Ge(100) (2×1) dimer surface, one OH and one H per dimer, OH on the same-side atom of successive dimers, reaction O-H* + SiCl4 → O-SiCl3* + HCl (first ligand exchange), 1.28 nm² cell by ωB97M-V//r2SCAN+rVV10 (remark: r2SCAN+rVV10 missed its lab check on barriers) => activation barrier (from the adsorbed state) 0.32 eV, transition-state energy (relative to the separated reactants) -0.27 eV, reverse barrier (from the adsorbed products) 0.81 eV, overall barrier (largest rise from any state to a later one, desorption included) 0.37 eV
H-terminated 4H-SiC(0001) with one H per surface Si, reaction Si-H* + SiH3(NiPr2) → Si-SiH3* + HNiPr2 (ligand exchange on a hydrogen-ended surface), 0.98 nm² cell by rev-vdW-DF2//r2SCAN+rVV10 (remark: not checked against measurements; a lower path may exist; on the hexagonally stacked one of this polytype's two terraces) => activation barrier (from the adsorbed state) 1.88 eV, transition-state energy (relative to the separated reactants) 1.44 eV, reverse barrier (from the adsorbed products) 1.52 eV, overall barrier (largest rise from any state to a later one, desorption included) 1.88 eV
SiO2(101) surface in the α-cristobalite phase with a silanol number of 4.9 OH/nm² (single silanols), etch step (*O)SiF2(CH3) + H2O(g) → *OH + SiF2(CH3)(OH)(g) (H2O breaking the last Si-O back bond), 1.63 nm² cell by rev-vdW-DF2//r2SCAN+rVV10 (remark: r2SCAN+rVV10 missed its lab check on barriers) => activation barrier (from the adsorbed state) 1.45 eV, transition-state energy (relative to the separated reactants) 0.81 eV, reverse barrier (from the adsorbed products) 1.16 eV
amorphous HfAl2O5 network, reaction Hf-O + NH3 → Hf-NH2 + H-O of one molecule with one Hf-O bond, at one 3.89 Å bond picked for a low transition state, with the attacked Hf bonded to 6 O, and the leaving O to 1 Al and 2 Hf at angles of 64°, 67° and 134° to the bond by PBE0-D3(BJ) on r2SCAN+rVV10 geometries (remark: barely checked against measurements; a learned potential made the glass; other bonds change too; probably about 0.2 eV too low, to judge by coupled cluster on molecules; the search is unsure in glasses with a metal; the attacked bond doesn't fully break; a higher saddle may lie on the way) => activation barrier (from the molecule's lowest state beside the bond) 0.48 eV
bixbyite-structure In2O3(111) surface hydroxylated with 3.4 bridge-bonded OH per nm², reaction O-InMe2* + OH → O-InMe(OH)* + Me (ligand's substitution by a radical; following O-H* + InMe3 → O-InMe2* + CH4; the grafted In is bonded to one O and one OH of the surface), 1.78 nm² cell by RPBE//r2SCAN+rVV10 (remark: not checked against measurements; a barrierless path may exist; a lower path may exist; the surface has already gained unpaired spins) => activation barrier (from the adsorbed state) 0.08 eV
β-Si3N4(0001) with 6.0 NH2 and 6.0 NH per nm², reaction N-H* + SiH3(NEt2) → N-SiH3* + HNEt2 (first ligand exchange), 1.50 nm² cell by HSE06-D3(BJ)//r2SCAN+rVV10 (remark: r2SCAN+rVV10 missed its lab check on barriers) => activation barrier (from the adsorbed state) 1.23 eV, transition-state energy (relative to the separated reactants) 0.64 eV, reverse barrier (from the adsorbed products) 1.43 eV, overall barrier (largest rise from any state to a later one, desorption included) 1.23 eV
bare W(110), reaction Ni(CO)4 → Ni(CO)3* + CO* (dissociative adsorption), 1.13 nm² cell by rev-vdW-DF2//r2SCAN+rVV10 (remark: r2SCAN+rVV10 missed its lab check on barriers; a lower path may exist) => activation barrier (from the adsorbed state) 0.20 eV, transition-state energy (relative to the separated reactants) -4.36 eV, reverse barrier 0.13 eV
Si0.5Ge0.5(100)-2×1 with one Cl saturating the dangling bond of each dimer atom, etch step (*Si)2GeCl2 + HCl(g) → (*Si)GeCl3 + *SiH (HCl breaking the Ge-Si back bond; once the site has reacted with 1 HCl), at the Ge that starts bonded to Cl at 2.17, Cl at 2.19, Si at 2.41 and Si at 2.43 Å, whose 2.43 Å bond breaks, 1.22 nm² cell by HSE06-D3(BJ)//r2SCAN+rVV10 with a CCSD(T) cluster correction (remark: r2SCAN+rVV10 missed its lab check on barriers; includes the strain of a crowded layer; one random arrangement of the alloy) => activation barrier (from the adsorbed state) 2.29 eV, transition-state energy (relative to the separated reactants) 2.11 eV, reverse barrier 2.40 eV, overall barrier (largest rise from any state to a later one) 2.29 eV
Si(100)-(2×1), with one H on each dimer atom, reaction Si-H* + Ge2H6 → Si-GeH3* + GeH4 (ligand exchange on a hydrogen-ended surface; GeH3 = germyl), 1.18 nm² cell by HSE06-D3(BJ)//r2SCAN+rVV10 (remark: not checked against measurements) => activation barrier (from the adsorbed state) 2.46 eV, transition-state energy (relative to the separated reactants) 1.92 eV, reverse barrier (from the adsorbed products) 1.05 eV, overall barrier (largest rise from any state to a later one, desorption included) 2.46 eV
clean wurtzite ZnO(10-10) surface, reaction SiH2(NEt2)2 → SiH2(NEt2)* + NEt2* (dissociative adsorption), 1.34 nm² cell by RPBE//r2SCAN+rVV10 (remark: r2SCAN+rVV10 missed its lab check on barriers; a higher saddle may lie on the way; crowded by its periodic images; the saddle may be that of another motion) => activation barrier (from the adsorbed state) 0.21 eV, transition-state energy (relative to the separated reactants) -0.01 eV, reverse barrier 0.03 eV
hydroxylated ZrO2(001) of the monoclinic phase, with 7.5 bridging OH groups per nm², reaction O-H* + SiH3(NiPr2) → O-SiH3* + HNiPr2 (first ligand exchange), 1.07 nm² cell by rev-vdW-DF2//r2SCAN+rVV10 (remark: r2SCAN+rVV10 missed its lab check on barriers; other bonds change too; the saddle may be that of another motion) => activation barrier (from an intermediate) 0.31 eV, transition-state energy (relative to the separated reactants) -0.54 eV, reverse barrier (from the adsorbed products) 0.81 eV, overall barrier (largest rise from any state to a later one, desorption included) 0.66 eV
GaSb (110) surface, no adsorbates, etch step (*Sb)2(*SbH)GaCl → the surface without it + GaCl(g) (GaCl leaving; once the site has reacted with 1 HCl), 1.58 nm² cell by HSE06-D3(BJ)//r2SCAN+rVV10 (remark: not checked against measurements; it's only for a move to another site; the saddle may be that of another motion) => activation barrier 2.10 eV, reverse barrier (from the adsorbed products) 0.91 eV, overall barrier (largest rise from any state to a later one, desorption included) 2.38 eV
hydrogen-covered AlN(000-1), reaction GaCl(g) + H* → GaHCl* (insertion in a surface bond) at a surface N atom, H on three top atoms in four, 1.00 nm² cell by r2SCAN+rVV10 (remark: not checked against measurements) => activation barrier (from the adsorbed state) 1.72 eV, transition-state energy (relative to the separated reactants) 0.23 eV, reverse barrier 1.22 eV
bare InP(110), etch step HF(g) → F (on 1 In) + H (on 1 P) (HF splitting its H-F bond, starting over In and P), 1.47 nm² cell by r2SCAN+rVV10 (remark: not checked against measurements) => activation barrier (from the adsorbed state) 0.25 eV, transition-state energy (relative to the separated reactants) -0.43 eV, reverse barrier 0.34 eV
rutile-structured GeO2 (110) surface without adsorbates, etch step SOCl2(g) → Cl (on 1 Ge) + SOCl (on 1 Ge and 1 O) (SOCl2 breaking its S-Cl bond), 1.07 nm² cell by r2SCAN+rVV10 (remark: not checked against measurements; sensitive to the slab's thickness) => activation barrier (from the adsorbed state) 0.11 eV, transition-state energy (relative to the separated reactants) -0.99 eV, reverse barrier 0.75 eV, overall barrier (largest rise from any state to a later one) 0.11 eV
rutile-structured SnO2 (110) surface without adsorbates, etch step *SnF + HF(g) → *SnF-F + H (on 1 O) (HF splitting its H-F bond; once the site has reacted with 1 HF), 1.29 nm² cell by HSE06-D3(BJ)//r2SCAN+rVV10 (remark: not checked against measurements; a barrierless path may exist; a higher saddle may lie on the way; sensitive to the slab's thickness) => activation barrier (from the adsorbed state) 0.85 eV, transition-state energy (relative to the separated reactants) -0.20 eV, reverse barrier 0.14 eV